formula	symmetry	case	method	remark	result
AlN	-	complex formed by Zn substituting for Al and Zr substituting for Al (Zn_Al–Zr_Al), charge 0, atom: N with 2 Al at 1.86 Å, 1 Zr at 2.01 Å and 1 Zn at 2.06 Å, 2.0 Å from the defect	PBEsol ΔSCF on r²SCAN geometries	such values missed their lab check	ΔBE(N 1s) vs. defect-free bulk -0.22 eV
clean W(110) surface	-	N atom (bonded to 2 C and Si, and to W of the surface) of intact adsorbed trimethyl(pyrrolidino)silane, adsorbate coverage of 0.88 per nm²	r²SCAN ΔSCF on r²SCAN+rVV10 geometries	not checked against measurements	core-level N 1s binding-energy shift (relative to N bonded to 2 C and Si in gaseous SiMe3(NC4H8), after adding the adsorbate-free surface's work function) 0.92 eV; initial-state part of the N 1s shift (relative to N bonded to 2 C and Si in gaseous SiMe3(NC4H8), after adding the adsorbate-free surface's work function) 3.27 eV; final-state (screening) part of the N 1s shift (relative to N bonded to 2 C and Si in gaseous SiMe3(NC4H8), after adding the adsorbate-free surface's work function) -2.35 eV
wurtzite GaN	P63mc	F on N's site next to In on Ga's site, charge 0, atom: N with 3 Ga at 1.90 to 1.92 Å and 1 In at 2.18 Å, 2.2 Å from the defect	PBEsol ΔSCF on r²SCAN geometries	such values missed their lab check	ΔBE(N 1s) vs. defect-free bulk -0.53 eV
clean Rh(111) surface	-	N atom (in C8H24N4Ta; bonded to 2 C and Ta; N-C 1.44 Å, N-Ta 2.06 Å) of reacted Ta(NMe2)5 (split into C8H24N4Ta (on Rh) and C2H6N (on Rh)), adsorbate coverage of 1.01 per nm²	r²SCAN ΔSCF on r²SCAN+rVV10 geometries	not checked against measurements; other products may be lower; the hole is probably overscreened in this small cell; a charge-transfer final state, so the main line may lie higher	core-level N 1s binding-energy shift (relative to N bonded to 2 C and Ta in gaseous Ta(NMe2)5, a mean over 5 such atoms, after adding the adsorbate-free surface's work function) 0.17 eV; final-state (screening) part of the N 1s shift (relative to N bonded to 2 C and Ta in gaseous Ta(NMe2)5, a mean over 5 such atoms, after adding the adsorbate-free surface's work function) -1.61 eV
(111) surface of iridium with 25% of its fcc hollows occupied by oxygen in a 2×2 superstructure	-	N atom (in C2H7NSi; bonded to 2 C and Si, and to Ir of the surface) of reacted SiH3(NMe2) (split into C2H7NSi (on Ir and O), H (on Ir) and OH (with O from the slab, with no bond to the surface)), adsorbate coverage of 0.98 per nm²	RPBE ΔSCF on r²SCAN+rVV10 geometries	not checked against measurements; other products may be lower	core-level N 1s binding-energy shift (relative to N bonded to 2 C and Si in gaseous SiH3(NMe2), after adding the adsorbate-free surface's work function) -0.15 eV
hydroxylated hexagonal La2O3(0001), with 10.0 OH per nm²	-	N atom (bonded to 2 H and C, and to La of the surface; donating 2 H bonds to O) of intact adsorbed aniline, coverage 0.83 per nm²	r²SCAN ΔSCF on r²SCAN+rVV10 geometries	not checked against measurements; one of several forms of this termination; the surface is metastable, as it has a lower form; a bond of the surface opens; a little less sure, as it converged slowly	N 1s CLS vs. N bonded to 2 H and C in gaseous benzenamine -2.00 eV; final-state (screening) part of the N 1s shift (relative to N bonded to 2 H and C in gaseous aniline) -1.56 eV
SiO2 on Si3N4	-	N atom (bonded to 2 Si at 1.68 to 1.72 Å and 1 Al at 1.86 Å; bonded to the added Al; 2.9 Å into the amorphous Si3N4 from the interface) at a Si dangling bond (backed by three N) with Al in place of the Si (charge -1; spin moment 1 μB; 2.1 Å into the amorphous Si3N4 from the interface) in a stack	r²SCAN ΔSCF on HSE06 geometries	atoms' shifts narrowly missed their lab check; one small model of the interface; the mean of any spin-split line	ΔBE (N 1s, same atom, with defect minus without) -1.64 eV
NH2/NH-terminated β-Si3N4(0001) with 6.0 NH2 nm⁻² and 6.0 NH nm⁻²	-	N atom (in Cl5H5HfN3Si2; bonded to H, Si and Hf) of the adsorbed product of the step Hf-N-H* + Si2Cl6 → Hf-N-Si(SiCl3)Cl2* + HCl (earlier: HfCl4 binds at N-H and loses Cl as HCl, then NH3 replaces the grafted group's Cl with NH2, releasing HCl (three times); SiCl3 = trichlorosilyl), adsorbate coverage of 0.67 per nm²	r²SCAN ΔSCF on r²SCAN+rVV10 geometries	not checked against measurements; the product may have lower forms	XPS chemical shift of N 1s vs. N bonded to 3 H in NH3(g) -5.36 eV; initial-state term of ΔEB(N 1s) relative to N attached to 3 H in NH3 gas -2.12 eV; core-hole screening part of the N 1s CLS relative to N coordinated to 3 H in an isolated NH3 molecule -3.24 eV
clean Co(0001) surface	-	N atom (bonded to 3 C, and to Co of the surface) of intact adsorbed NMe3, adsorbate coverage of 1.19 per nm²	RPBE ΔSCF on r²SCAN+rVV10 geometries	not checked against measurements	core-level N 1s binding-energy shift (relative to N bonded to 3 C in gaseous NMe3, after adding the adsorbate-free surface's work function) 0.07 eV
bare TiN(100)	-	N atom (in C9H17N2Zr; bonded to 2 C and Zr, and to Ti of the surface; one of 2 alike) of the adsorbed product of the step ZrCp(NMe2)3 → Zr(C5H5)(NMe2)2* + NMe2*, coverage 0.86 per nm²	RPBE ΔSCF on r²SCAN+rVV10 geometries	not checked against measurements; the program warned about the relaxation's electronic state; the product may have lower forms	core-level N 1s binding-energy shift (relative to N bonded to 2 C and Zr in gaseous ZrCp(NMe2)3, a mean over 3 such atoms, after adding the adsorbate-free surface's work function) -1.16 eV
hydroxylated monoclinic HfO2(-111) surface (2.3 terminal OH/nm², 2.3 bridging OH/nm²)	-	N atom (bonded to H, and to O and 2 Hf of the surface) of intact adsorbed NH, adsorbate coverage of 0.76 per nm²	HSE06 ΔSCF on r²SCAN+rVV10 geometries	not checked against measurements	XPS chemical shift of N 1s vs. N bonded to 3 H in NH3(g) -0.97 eV
low-cristobalite SiO2 (101) facet terminated by single silanols at 4.9/nm²	-	N atom (in C8H19HfN2; bonded to 2 C and Hf) of the adsorbed product of the step O-Hf(NEt2)3* → O-Hf(NEt2)(NEtCHMe)* + HNEt2 (earlier: Hf(NEt2)4 binds at O-H and loses NEt2 as HNEt2), adsorbate coverage of 0.61 per nm²	PBEsol ΔSCF on r²SCAN+rVV10 geometries	not checked against measurements; the product may have lower forms	ΔEB(N 1s) vs. N bonded to 2 C and Hf in gas-phase Hf[N(C2H5)2]4 -0.16 eV
InP	-	complex formed by N substituting for P and the H interstitial (N_P–H_i), charge +1, atom: N with 1 H at 1.03 Å and 3 In at 2.25 Å, part of the defect	PBEsol ΔSCF on r²SCAN geometries	such values missed their lab check; one k-point can split like atoms by about 0.3 eV	N 1s XPS chemical shift vs. N on the P site (q = 0) 0.78 eV
hexagonal BN	-	complex formed by C substituting for B and antisite N on the B sublattice (C_B–N_B), at the measured lattice, charge -1, atom: N with 2 N at 1.45 to 1.46 Å, part of the defect	r²SCAN ΔSCF	such values missed their lab check	ΔBE(N 1s) vs. defect-free bulk -2.04 eV; N 1s BE shift due to initial-state effects, relative to the perfect lattice -1.21 eV; final-state term of the N 1s CLS (referenced to the defect-free bulk) -0.83 eV
ordered Hf0.5Zr0.5O2	No. 7	complex formed by N substituting for O and Y substituting for Hf (N_O–Y_Hf), polar orthorhombic phase, Hf and Zr in alternate (001) planes, charge +2, on the O site with 2 Zr at 2.04 to 2.16 Å and 1 Hf at 2.13 Å, atom: N with 2 O at 1.46 to 1.48 Å and 2 Zr at 2.12 to 2.28 Å, part of the defect	PBEsol ΔSCF on r²SCAN geometries	such values missed their lab check	N 1s XPS chemical shift vs. N on the O site (q = -1) 5.93 eV
clean Pd(111) surface	-	N atom (bonded to 2 C and Si, and to Pd of the surface) of intact adsorbed SiMe3(NMe2), adsorbate coverage of 0.95 per nm²	r²SCAN ΔSCF on r²SCAN+rVV10 geometries	not checked against measurements	core-level N 1s binding-energy shift (relative to N bonded to 2 C and Si in gaseous SiMe3(NMe2), after adding the adsorbate-free surface's work function) 0.29 eV; initial-state N 1s CLS (ref.: N bonded to 2 C and Si in gas-phase DMATMS, work function Φ of the adsorbate-free surface added) 3.00 eV; relaxation contribution to the N 1s XPS chemical shift (referenced to N with 2 C and one Si as bonded neighbors in TMSDMA vapor, work function of the surface before adsorption added) -2.71 eV
adsorbate-free Ge(100) with buckled Ge-Ge dimers in a p(2×2) arrangement	-	N atom (bonded to 2 C and Si) of intact adsorbed SiH(NMe2)3, adsorbate coverage of 0.78 per nm²	r²SCAN ΔSCF on r²SCAN+rVV10 geometries	not checked against measurements	N 1s core-level shift relative to N bonded to 2 C and Si in gas-phase SiH(NMe2)3 1.09 eV; N 1s core-electron binding-energy shift excluding final-state relaxation, relative to N coordinated by 2 C and Si in gas-phase SiH(NMe₂)₃ 2.39 eV; final-state component of the N 1s XPS shift relative to N with 2 C and Si neighbors in gaseous tris(dimethylamino)silane -1.30 eV
clean Cu(111) surface	-	N atom (in C6H18N3Sn; bonded to 2 C and Sn; one of 2 alike) of reacted Sn(NMe2)4 (split into C6H18N3Sn (on Cu) and C2H6N (on Cu)), adsorbate coverage of 0.67 per nm²	RPBE ΔSCF on r²SCAN+rVV10 geometries	not checked against measurements; other products may be lower	Fermi-referenced nitrogen 1s binding energy plus the adsorbate-free surface's work function, minus the 1s binding energy of nitrogen bonded to 2 C and Sn in gaseous Sn(NMe2)4 -1.19 eV
SnO2(110) (rutile), hydroxylated, with 4.7 terminal OH/nm² and 4.7 bridging OH/nm²	-	N atom (in C2H8NOSn; bonded to H, 2 C and Sn; donating an H bond to O) of the adsorbed product of the step (O)2Sn(NMe2)2* + H2O → (O)2Sn(NMe2)(OH)* + HNMe2 (earlier: Sn(NMe2)4 binds at O-H and loses NMe2 as HNMe2, then the grafted group loses NMe2 as HNMe2 to another O-H), adsorbate coverage of 0.78 per nm²	HSE06 ΔSCF on r²SCAN+rVV10 geometries	not checked against measurements; one NMe2 had taken a further hydrogen beforehand, which the equation doesn't show; the product may have lower forms	N 1s CLS w.r.t. N coordinated to 2 C and 1 Sn in a free Sn(NMe2)4 molecule 2.28 eV
clean p(2×2)-reconstructed Si0.5Ge0.5(100) surface with asymmetric dimers	-	N atom (in H6NSi2; bonded to 2 Si, and to Si of the surface) of reacted trisilylamine (split into SiH3 (on Ge) and H6NSi2 (on Si)), adsorbate coverage of 0.82 per nm²	r²SCAN ΔSCF on r²SCAN+rVV10 geometries	not checked against measurements; one random arrangement of the alloy; other products may be lower	XPS chemical shift of N 1s vs. N bonded to 3 Si in SiH3(NSi2H6)(g) -1.51 eV; initial-state term of ΔEB(N 1s) relative to N attached to 3 Si in SiH3(NSi2H6) gas 0.48 eV; core-hole screening part of the N 1s CLS relative to N coordinated to 3 Si in an isolated SiH3(NSi2H6) molecule -1.99 eV
polar-oriented Al0.25Ga0.75N with Si3N4 overlayers	-	N atom (bonded to 3 Si at 1.70 to 1.86 Å; 1.9 Å from the defect's centre; 3.6 Å into the amorphous Si3N4 from the interface at the N face (000-1) of Al0.25Ga0.75N) at a Si dangling bond (backed by three N) (charge -1; 5.2 Å into the amorphous Si3N4 from the interface at the N face (000-1) of Al0.25Ga0.75N) in a stack	HSE06 ΔSCF	atoms' shifts narrowly missed their lab check; one small model of the interface	ΔBE (N 1s, same atom, with defect minus without) -1.37 eV
pristine wurtzite ZnO(10-10)	-	N atom (in C4H13N2Si; bonded to 2 C and Si, and to Zn of the surface) of the adsorbed product of the step SiH(NMe2)3 → SiH(NMe2)2* + NMe2*, adsorbate coverage of 0.75 per nm²	HSE06 ΔSCF on r²SCAN+rVV10 geometries	not checked against measurements; the product may have lower forms	N 1s core-level shift relative to N bonded to 2 C and Si in gas-phase SiH(NMe2)3 1.34 eV
hydroxylated monoclinic ZrO2(-111) surface (4.5 bridging OH/nm²)	-	N atom (bonded to 2 C and Ti, and to Zr of the surface; N-C 1.47 Å, N-Ti 2.00 Å, N-surface Zr 2.44 Å) of intact adsorbed Ti(NMe2)4, adsorbate coverage of 0.75 per nm²	PBEsol ΔSCF on r²SCAN+rVV10 geometries	not checked against measurements; a bond of the surface opens	N 1s core-level shift with respect to N bound to 2 C and Ti in gaseous Ti(NMe2)4 0.05 eV
cubic C	No. 227	complex formed by Be on a lattice site and N on a lattice site (Be_C–N_C), charge -1, atom: N with 3 C at 1.51 Å and 1 Be at 1.65 Å, part of the defect	HSE06 ΔSCF on r²SCAN geometries	such values missed their lab check; one k-point can split like atoms by about 0.3 eV	N 1s XPS chemical shift vs. N on the C site (q = +1) -3.50 eV